Calculated properties

the reaction Al(hfac)Cl2* → AlCl2* + hfac* on Al/Cu-terminated η2-CuAl(001) (axes b < c < a) (hfac: hexafluoroacetylacetonate) was studied in r²SCAN+rVV10//rev-vdW-DF2 (remark: this method puts whole depositions too far uphill), where its reaction energy (each species adsorbed separately) equals 0.94 eV.
B on Mg's site next to Ti on Mg's site in MgO [Fm-3m] (charge +1, spin 1, about C1 symmetry, nucleus: Ti with 6 O at 2.08 to 2.25 Å, part of the defect and with the most spin) was studied in hybrid DFT (HSE06) (remark: transition-metal guests' couplings missed their lab check; much of the isotropic part may be the PAW potential's error; the orbital term is left out, and may be large), where its principal ⁴⁷Ti hyperfine value (smallest in size) equals 22.5 MHz, its principal ⁴⁷Ti hyperfine value (middle in size) equals 44.6 MHz, its principal ⁴⁷Ti hyperfine value (largest in size) equals 45.5 MHz and its core-polarization part of the isotropic ⁴⁷Ti hyperfine coupling equals 49.6 MHz.
Within HSE06-D3(BJ)//r²SCAN+rVV10, the etch step HCl(g) → Cl (on 1 Zr) + H (on 1 O) (HCl splitting its H-Cl bond, starting over Zr and O) on fluorinated monoclinic ZrO2(001), with 7.5 bridging F per nm² (A_cell = 1.07 nm²) (remark: not checked against measurements) is found to have an adsorption energy before reaction (negative if bound) of -0.32 eV and a reaction energy (from the separated reactants to the product) of -1.32 eV.
Within HSE06 ΔSCF on r²SCAN+rVV10 geometries, a C atom (in C9H17N2Zr; bonded to 3 H and N; one of 4 alike) of reacted ZrCp(NMe2)3 (split into C9H17N2Zr (on O) and C2H6N (on Si)) on dried amorphous SiO2, with strained, exposed Si and 1.4 free OH per nm² (coverage 0.69 per nm²) (remark: not checked against measurements; one small patch, and a learned potential made the glass; the surface is metastable, as it has a lower form; other products may be lower) is found to have a core-level C 1s binding-energy shift (relative to C bonded to 3 H and N in gaseous ZrCp(NMe2)3) of -0.01 eV.
Within DFT (r2SCAN), the substitutional Si-Ti pair (both on Cu sites) in copper (Cu) [Fm3̄m] (supercell of 108 sites, pair distance 4.43 Å, ideal sites 4.37 Å apart, 2 shared host neighbours) is found to have a change in the relaxation volume on pairing of -0.1 Å³, a largest displacement of a host atom of 0.05 Å, a Bader charge of Si of 0.11 e, a shortest Si-Cu distance of 2.50 Å, a displacement of Si off the lattice site of 0.03 Å and a Bader charge of Ti of 1.39 e.
Within harmonic transition-state theory on RPBE//rev-vdW-DF2, the dissociation of adsorbed CO₂ into adsorbed CO and O on O-precovered Rh(211) (7.5 O atoms per nm²) (slab cell with a surface area of 1.07 nm²) (remark: the barrier may be too high, as the path starts above the reactants' lowest state; the layer rearranges into a higher form than its reference, and a lower one may exist) is found to have a log10 of the forward rate constant in s⁻¹ (200 °C) of -7.1, a log10 of the forward rate constant in s⁻¹ (300 °C) of -4.0, a log10 of the forward rate constant in s⁻¹ (400 °C) of -1.8, a log10 of the backward rate constant in s⁻¹ (300 °C, per site at unit coverages) of 5.2 and a log10 of the reaction probability per collision from the gas (300 °C, if the layer doesn't block it) of -18.9.
Within DFT (r2SCAN), a S interstitial in tantalum carbide (TaC) [Fm3̄m] (stablest site, S sits on C site and the ousted C moves off-lattice, S surrounded by 1 C and 6 Ta atoms, host C shifted off lattice sites) is found to have a shortest S-C distance of 2.36 Å, a shortest S-Ta distance of 2.42 Å and a distance of S from the nearest ideal C site (a vacated one) of 0.06 Å.
Within LAK on r²SCAN geometries, an O atom (bonded to 2 Ga and 2 Zn; 3.06 Å from the defect) at an O vacancy with one H 2.2 Å away (charge -1; as H on metal; the missing O was bonded to 2 Ga and 1 Zn; the metals nearest to the vacant site are Ga at 1.6 Å, Ga at 1.6 Å, Zn at 2.1 Å, Ga at 3.2 Å and Zn at 3.4 Å) in non-crystalline InGaZnO₄ formed by cooling at 3 kelvin per picosecond (remark: such values missed their lab check; a learned potential made the glass; metals trap two of the electrons, and in HSE06 such forms are almost never as stable as charge +1) is found to have a quadrupole coupling C_Q of ¹⁷O of 2.87 MHz.
Within rev-vdW-DF2, an ordered monolayer of the sulfonic acid C18H38O3S (R-SO3H → RSO3* + H*, R = octadecyl, H* on a surface anion) on bare rutile TiO₂(110) (molecules packed at 2.61 per nm², 1 to a cell) (remark: not checked against measurements; sensitive to the slab's thickness) is found to have a reaction energy per molecule (from the uncoated surface and the gas, negative if favourable) of -3.55 eV and a reaction energy per area (from the uncoated surface and the gas, negative if favourable) of -9.3 eV/nm².
Within rev-vdW-DF2, a bilayer of MoSSe (Se-Mo-S from the bottom) on MoSSe (S-Mo-Se from the bottom) midway between AbA BcB and AbA CaC stacking (anion sites in capitals, lowest plane first, at a biaxial strain of +2%) (remark: not checked against measurements; sensitive to the choice of valence shells) is found to have an energy relative to AbA BcB stacking of 16.81 meV per unit cell and an interlayer spacing between the facing atomic planes of 3.295 Å.
Within r²SCAN+rVV10, an Al₂O₃ monolayer in the α-In₂Se₃ structural family (optimized from a polar initial structure, lower metal tetrahedrally and upper metal octahedrally coordinated) (remark: not checked against measurements; another form is lower than the polar one) is found to have a shortest Al-O distance (Al with 4 neighbors) of 1.69 Å, a longest Al-O distance (Al with 4 neighbors) of 1.79 Å, a shortest Al-O distance (Al with 6 neighbors) of 1.80 Å and a longest Al-O distance (Al with 6 neighbors) of 2.12 Å.
The ligand transfer F* + SnCl4 → Cl* + SnFCl3, which hands Cl to a top Hf atom (originally bonded to 6 F) on amorphous HfF4 (1.39 nm² cell) was studied in transition-state theory on ωB97M-V//r²SCAN+rVV10 (remark: r2SCAN+rVV10 missed its lab check on barriers; a higher saddle may lie on the way; a lower path may exist; one site of one small amorphous model; the products lie above the transition state), where its log10 of the rate of crossing the barrier in s⁻¹ (from the gas at 1 Torr, per free site, 250 °C) equals 3.9, its log10 of the rate of crossing the barrier in s⁻¹ (from the gas at 1 Torr, per free site, 350 °C) equals 3.3, its log10 of the rate constant of crossing the barrier in s⁻¹ (from the adsorbed state, 150 °C) equals 8.0, its log10 of the rate constant of crossing the barrier in s⁻¹ (from the adsorbed state, 250 °C) equals 8.8 and its log10 of the rate constant of crossing the barrier in s⁻¹ (from the adsorbed state, 350 °C) equals 9.4.